First-principles data

Within hybrid DFT (HSE06), Mg$_{3}$MnTe$_{4}$ in P$\bar{4}$m2, no. 115 is found to have a computed least direct gap of 3.34 eV.